Simulation summary

Q: What does r2SCAN + SOC give for AgCuCdSiS4 in I-4 (remark: The undoped crystal's own electrons and holes change the coefficient by 10 μV/K or more up to 10¹⁸ per cm³ at 900 K, and the second set's often at heavier doping and lower temperature too. Those values hang on the gap, and on giving electrons and holes the same relaxation time. r2SCAN usually makes a gap too narrow. HSE06 gives these bands a gap of 2.10 eV)?
A: The undoped Seebeck coefficient (900 K) is -550 μV/K.

Task: estimate the r2SCAN + SOC result for NaTaN2 in R-3m.
Answer: undoped Seebeck coefficient (900 K) 118 μV/K